Formula  Symmetry  Case  Functional  Remark  Result
oxidative attack of aqueous H2SO5 on the Si–C bond of the Si(OH)2F-CH3 cluster used to model a low-κ organosilicate  -  extra explicit H2O: 3, etchant: 1 M and preassociated, oxidation: multistep  LC-ωPBE-D3(BJ)/SMD//B3LYP-D4  this method missed its lab check; in ωB97M-V/SMD it lies below a neighboring minimum, so is no barrier from that side  Gibbs free energy of the first transition state (Si-O bond formation and 2 H transfers) relative to the separated reactants at 25 °C 58.8 kJ mol⁻¹
a-InGaZnO4 cooled at a rate of 3 × 10¹² K/s  -  Ga atom (bonded to 4 O; 3.73 Å from the defect) at interstitial H (charge +1; as a hydroxyl; nearest metals Ga at 2.2 Å, Zn at 2.4 Å, Zn at 2.4 Å, Zn at 2.5 Å and In at 2.7 Å)  LAK on r2SCAN geometries  such values missed their lab check; a learned potential made the glass  C_Q(⁷¹Ga) -10.9 MHz
α-quartz GeO2  P3121  F on O's site, net spin 0 μB at charge +1 and 1 μB at charge 0  HISS  one charge is never the lowest (negative U); this method missed its lab check  charge-state transition level (+/0) referenced to the VBM 5.55 eV; charge-state transition level (+/0) under the CBM 1.36 eV
reaction Rh(acac)(cod)* → Rh(cyclo[CH2CH2CHCHCH2CHCHCH])(acac)* + H* on Rh(111) precovered with 7.6 O per nm²  -  1.57 nm² cell, acac: acetylacetonate, cod: 1,5-cyclooctadiene  optB88-vdW//rev-vdW-DF2  the same calculation in rev-vdW-DF2 missed its lab check on clean surfaces' barriers; the layer has a lower arrangement that the search missed; the layer rearranges into a higher form than its reference, and a lower one may exist; the search may have missed a lower arrangement of the layer  energy of the activated complex relative to the reactant in the gas phase -0.19 eV; difference in gas-referenced transition-state energy between the covered and clean surfaces (covered − clean) 1.66 eV
4H-carborundum  -  Ag_Si center, 4H polytype, charge -2, spin 1/2, on the hexagonal site of Si, about C1 symmetry, nucleus: Si with 4 C at 1.83 to 1.90 Å, 4.94 Å from the atom with the most spin  PBEsol on HSE06 geometries  rough, as it's sensitive to the k-mesh; the isotropic part lacks core polarization  isotropic part of the ²⁹Si hyperfine tensor 10.9 MHz; anisotropic ²⁹Si hyperfine constant b (A∥ = a + 2b) -0.85 MHz
a free-standing (101) film of 6 cation layers cut from tetragonal (P42/nmc) Hf0.5Zr0.5O2  -  indexed on a 3.6 × 3.6 × 5.2 Å cell, Hf and Zr in alternate planes, bare, doped with 2 Dy for Hf and 1 O vacancy per 45 Å² cell, dopants in the middle layers  one-shot HSE06 on r2SCAN+rVV10 orbitals and geometries  not checked against measurements; the doped film is only metastable; includes a rearrangement of a face  incorporation energy per Dy dopant from C-type Dy2O3, with monoclinic HfO2 as by-product -0.247 eV per Dy
5-layer stack of H-MoTe2 in AbA BcB CaC AbA CaC stacking  -  stacking sequence read from the bottom up, capital letters denote anions  rev-vdW-DF2  not checked against measurements  difference in mean electrostatic potential at the atomic sites (layer 2 minus layer 1, counted from the bottom) -47.7 mV; difference in mean electrostatic potential at the atomic sites (layer 3 minus layer 2, counted from the bottom) -58.9 mV; difference in mean electrostatic potential at the atomic sites (layer 4 minus layer 3, counted from the bottom) -54.2 mV; difference in mean electrostatic potential at the atomic sites (layer 5 minus layer 4, counted from the bottom) 43.2 mV
wurtzite AlN  P63mc  Be on Al's site next to a vacancy of N, in its lowest form at each charge  r²SCAN  not checked against measurements  ΔV_rel (q = +1, E_F = E_V) -1.0 Å3; relaxation volume in charge state +1 with the Fermi level at the conduction band minimum 5.7 Å3; ∂E^f/∂ε_biax, (001) plane, tensile ε > 0, q = +1, E_F = VBM 89 meV/%; minimum ∂E_form/∂ε over orientations, uniaxial tension along [100] with lateral relaxation, charge state +1, Fermi level at E_v 14 meV/%; maximum strain derivative of the defect formation energy over orientations, uniaxial tension along [100], charge state +1, Fermi level at the VBM 68 meV/%
the reaction H2* → 2 H* on Al/Co-terminated CoAl(110) precovered with 7.7 Cl per nm²  -  0.91 nm² cell  harmonic transition-state theory on RPBE//rev-vdW-DF2  it may split as it lands; the program warned about an electronic state  log10 of the rate constant of the forward reaction in s⁻¹ at 200 °C -4.4; log10 of the rate constant of the forward reaction in s⁻¹ at 300 °C -2.0; log10 of the rate constant of the forward reaction in s⁻¹ at 400 °C -0.3
hydroxylated HfO2(-111) of the monoclinic phase, with 2.3 terminal and 2.3 bridging OH groups and 2.3 H2O per nm²  -  reaction O-H* + Hf(NEtMe)4 → O-Hf(NEtMe)3* + HNEtMe (first ligand exchange), simulation cell of area 1.31 nm²  RPBE//r2SCAN+rVV10  r2SCAN+rVV10 missed its lab check on barriers; other bonds change too  barrier height ΔE‡ referenced to the adsorbed reactant state 0.25 eV
a Si dangling bond (backed by two Si and one O) with added Br near the interface of HfO2 on Si(001)  -  0.5 Å into the Si from interface 1, the upper (001) face of Si against HfO2  r²SCAN  one site in one model; shallow levels aren't counted; a lower structure may be missing; the passivant also bonds to other atoms  defect charge stable across the Si bandgap 0.00 e
a-In–Ga–Zn–O with cation ratio In:Ga:Zn = 2:1:2  -  O atom (bonded to 2 In and 1 Zn; 3.33 Å from the defect) at two interstitial H from a split H2 (charge 0; as one H on metal and a hydroxyl; the metals nearest to either H are Zn at 1.6 Å, In at 2.7 Å, In at 2.8 Å, Zn at 2.8 Å and In at 3.1 Å)  LAK on r2SCAN geometries  such values missed their lab check; a learned potential made the glass  C_Q (e²qQ/h) of ¹⁷O 5.41 MHz
gaseous SeCl(NEt2)  -  name: chloro(diethylamido)selenium  PBE0-D3(BJ)//ωB97X-D3(BJ)  not checked against measurements; the ion is at best metastable  IE_ad 7.80 eV
bare Ag(111)  -  ordered monolayer of the phosphonic acid C2H7O3P (R-PO(OH)2 → RPO3H* + ½ H2, R = ethyl), 3.47 molecules per nm², 1 per cell  rev-vdW-DF2  this kind of calculation missed its lab check; such changes were mostly too negative  WF shift vs. uncoated substrate -0.53 eV
tungsten silicide  I4/mmm, tetragonal  Be diffusion by exchange with a vacancy, Si-site substitutional–vacancy pair, vacancy also on the Si site  r²SCAN  -  q_Bader(Be) at the transition state 1.56 e; transition-state beryllium magnetic moment 0 μ_B; saddle-point relaxation volume -2.7 Å3; d_min(Be-W) at the TS 2.37 Å; d_min(Be-Si) at the TS 2.47 Å
anatase TiO2  I41/amd  Sc on Ti's site, charge 0, spin 1/2, about C2v symmetry, nucleus: Ti with 6 O at 1.83 to 2.09 Å, 2.09 Å from the atom with the most spin, mean of 2 alike  HSE  a lower, rearranged state exists  p-orbital spin population in the atom's PAW sphere -0.003 electrons; integrated d spin density inside the atomic PAW sphere -0.021 electrons
the reaction CHC(CH)O* → CHCO* + CH* on Al/Ru-terminated RuAl(110)  -  -  harmonic transition-state theory on RPBE//rev-vdW-DF2  -  log10 of the rate constant of the forward reaction in s⁻¹ at 200 °C 9.4; log10 of the rate constant of the forward reaction in s⁻¹ at 300 °C 10.1; log10 of the rate constant of the forward reaction in s⁻¹ at 400 °C 10.7; 300 °C reverse rate constant per site at unit coverages, log10(k/s⁻¹) 5.6
zinc telluride  -  Ni_Zn center, net magnetization 2 μB (q = 0), 1 μB (q = -1)  HSE  such values missed their lab check  energy released on relaxing charge state 0 from the equilibrium geometry of charge state -1 to its own 0.16 eV; dimensionless Huang–Rhys coupling constant S for the defect relaxing in charge state 0 from its charge -1 geometry 13; ħΩ (charge 0, 0/-1 configuration coordinate) 11 meV; energy released on relaxing charge state -1 from the equilibrium geometry of charge state 0 to its own 0.16 eV; dimensionless Huang–Rhys coupling constant S for the defect relaxing in charge state -1 from its charge 0 geometry 12; ħΩ (charge -1, 0/-1 configuration coordinate) 11 meV
SiO2(101) (α-cristobalite, 4.9 single silanols/nm²)  -  band of the skeletal bend at CH bonded to two C and Hf (the lower in wavenumber of 2 such; 2 modes per cell) at the reacting site after the step O-Hf(C5H5)(NMe2)(OH)* + H2O → O-Hf(C5H5)(OH)2* + HNMe2 (earlier: HfCp(NMe2)3 binds at O-H and loses NMe2 as HNMe2, then H2O replaces the grafted group's NMe2 with OH, releasing HNMe2), simulation cell of 1.6 nm²  r2SCAN+rVV10  not checked against measurements; the product may have lower forms  IR intensity per cell with the field normal to the surface 0.3 km/mol
the gas-phase ligand exchange WH(O)F3 + BH3 → WH2(O)F2 + BH2F  -  -  r2SCAN-D4//ωB97X-D3(BJ)  not checked against measurements  TS enthalpy at 298 K relative to separated reactants (singlet pathway, step 2 of 2) -36.4 kJ mol⁻¹
CHOH* on Ru(0001) with C5H5 preadsorbed at 1.3 nm⁻²  -  A = 1.59 nm²  rev-vdW-DF2  an adsorbed state may be short-lived  Bader net charge Q_ads -0.45 e; work function change upon adsorption, ΔΦ -0.14 eV; top harmonic vibrational frequency of the adsorbed species 3487 cm⁻¹
monolayer of MoS2, with one top S in 16 missing  -  recoil ejection of Mo from the surface, Mo atom 1.55 Å below the topmost atom, with 6 Mo-S bonds to the surface, recoil along the outward surface normal, 1.40 nm² cell, 0 K  r2SCAN molecular dynamics  not checked against measurements; it probably has to squeeze past another atom  minimum recoil kinetic energy needed to escape the surface 22.3 eV; threshold recoil energy normalized to the frozen-atom removal energy 1.64
monoclinic zirconium oxide  -  Cu_Zr center, net magnetization 1 μB (q = 0), 0 μB (q = -1)  DD-r2SCAN  the spin is unsure; a lower electronic state was found; such values missed their lab check  PL FWHM (0 K, electron capture, initial charge 0) 0.62 eV
Zn atom inserted into amorphous Zr2Al2O7  -  charge state q = +2, arithmetic mean over cells  PBEsol on r2SCAN geometries  not checked against measurements; a learned potential made the glass; a lower path may be missing  activation barrier for moving 10 Å from the ground-state site 2.22 eV
germanium  -  Ta_Ge center, at the measured lattice, charge -1, spin 1, about Td symmetry, nucleus: Ta with 4 Ge at 2.52 Å, part of the defect and with the most spin  HSE  transition-metal guests' couplings missed their lab check; much of the isotropic part may be the PAW potential's error; the PAW potential made test molecules' isotropic parts too large; the orbital term is left out, and may be large; the isotropic part lacks core polarization; in a test radical the isotropic part was over 25% off the all-electron value  A_iso(¹⁸¹Ta) -94.3 MHz
gaseous BMe2(hfac)  -  name: (hexafluoroacetylacetonato)dimethylborane  r2SCAN-D4//ωB97X-D3(BJ)  not checked against measurements  vertical ionisation energy (VIE) 9.40 eV; IE_ad 8.74 eV; EA_vert 1.76 eV; adiabatic electron affinity 2.35 eV; vertical photodetachment energy of the anion 2.70 eV
wurtzite AlN co-doped with Zn (16.7% of cation sites) and Si (16.7% of cation sites)  -  (0001) thin film, in-plane biaxial strain +1%, one Al32Zn8Si8N48 quasirandom supercell, homogeneous ferroelectric switching along the path through the planar h-BN-like configuration  r2SCAN+rVV10  -  V/N_cation at the transition state 19.06 Å3; c/a at the transition state 1.437; calculated band gap E_g (at the transition state) 3.0 eV
arsenic vacancy near the Al2O3/In0.5Ga0.5As(110) interface  -  7.1 Å deep in In0.5Ga0.5As, measured from interface 1 (upper (110) face of In0.5Ga0.5As against Al2O3), 2 Ga + 2 In neighbours  HISS  one site in one model; a metastable level in HSE06; the same calculation in HSE06 missed its lab check  Fermi level position above the In0.5Ga0.5As VBM where the stable charge state changes between 0 and -1 0.70 eV
In0.5Ga0.5As(110) surface carrying 1.4 adsorbed chlorine atoms per nm², with no adsorbates beforehand  -  cell area 1.46 nm²  r2SCAN+rVV10  a rebuilt layer, which a real surface needn't reach; the alloy is an ordered stand-in; this method missed its lab check on level shifts  modification-induced vacuum level shift, measured against the potential deep inside the slab 0.29 eV
gallium monoarsenide  F-43m, cubic  C substituting for Ga at the As core of the full 60° dislocation, Burgers vector 1/2⟨110⟩, line along ⟨110⟩, glide plane (111), core structure: glide set, with a 5/7 ring and a single period, one defect per 16.0 Å of line  HSE06 on r2SCAN geometries  the same calculation in r2SCAN missed its lab check in Si; includes the potential of a charged line, which depends on the cell  E_b to the dislocation (E_b > 0 attractive), E_F − E_VBM = 0.17 eV 1.40 eV; E_b to the dislocation (E_b > 0 attractive), E_F − E_VBM = 1.08 eV 1.40 eV
amorphous gallium-zinc oxide (5:1 Ga:Zn)  -  O atom (bonded to 3 Ga and 1 Zn; to 2 Ga and 2 Zn without the defect; 3.26 Å from the defect) at interstitial H (charge -1; as a hydroxyl; nearest metals Ga at 2.3 Å, Ga at 2.4 Å, Ga at 2.4 Å, Zn at 2.7 Å and Ga at 3.1 Å)  r²SCAN  such values missed their lab check; a learned potential made the glass; metals trap two of the electrons; includes a lasting rearrangement of the glass  C_Q (e²qQ/h) of ¹⁷O -3.66 MHz; asymmetry η_Q of the quadrupole coupling tensor 0.53
hydroxylated α-Al2O3(0001) surface with 15.3 bridging OH groups per nm²  -  band of the O-H stretch of OH bonded to two Al (the higher in wavenumber of 2 such; 3 modes per cell) at the reacting site before the step Ru(dmbd)(CO)3 → Ru(dmbd)(CO)2* + CO (dmbd = 2,3-dimethylbutadiene), simulation cell of 1.4 nm²  rev-vdW-DF2  not checked against measurements  IR intensity per cell with the field normal to the surface 31 km/mol